Computed values

Crystal, Space group, System, Theory, Remark, Result
MnPdO4, P-1, "Mn-site W, substitution level 1/6", DFT-PBEsol, "doubtful: the moment doesn't fit the electron count, so bands are partly filled on this k-mesh", net spin moment of the cell 2.697 μB; largest spin moment on one atom 2.298 μB
TiMnIrSn, F-43m, "neutral Ir-on-Mn antisite, 32-atom cell", DFT-r2SCAN, "doubtful: the moment doesn't fit the electron count, so bands are partly filled on this k-mesh", net spin moment of the cell 16.58 μB; largest spin moment on one atom 3.452 μB
ordered Hg0.25Zn0.75Se0.5Te0.5, P3m1, "Se-site Bi (next to 4 Zn), substitution level 1/8", DFT (LDA), doubtful, net spin moment of the cell 0.020 μB; largest spin moment on one atom 0.004 μB
cubic perovskite BaMoO3, Pm-3m, "Ce substituting for Ba, 25% Ce", PBEsol+SOC, doubtful, net spin moment of the cell 1.067 μB
MgAl2O4, Cmcm, "Mn substituting for Mg, 1 in 6", DFT-r2SCAN, -, net spin moment of the cell 5 μB; largest spin moment on one atom 4.308 μB
BaCaZnS3, Cmcm, "neutral interstitial Ca, 36-atom simulation cell", DFT-HSE06, doubtful, net spin moment of the cell 0.250 μB; largest spin moment on one atom 0.025 μB
SrTa4O11, P6322, "Ca substituting for Ta (site 2 of 2), 1 in 8", optB88-vdW, -, net spin moment of the cell 2.985 μB; largest spin moment on one atom 0.400 μB
SeS, P1, "Se-site Sb (site 1 of 3), substitution level 1/12", r²SCAN+D3(BJ), doubtful, net spin moment of the cell 1 μB
LaGe2NbO8, I-4, "La-site Sr, substitution level 1/4", r²SCAN+rVV10, doubtful, net spin moment of the cell 0.271 μB; largest spin moment on one atom 0.014 μB
Li2MnF5, C2/c, "neutral Mn vacancy, 32-atom cell", TM, -, net spin moment of the cell 2.996 μB; largest spin moment on one atom 2.662 μB
Na2LiIrCl6, R3, "neutral vacant Ir site, 40-atom simulation cell", DFT-PBEsol, -, net spin moment of the cell 3 μB; largest spin moment on one atom 0.430 μB
AcBr2I, Cmcm, "neutral Br vacancy, 24-atom cell", rVV10, -, net spin moment of the cell 1 μB; largest spin moment on one atom 0.093 μB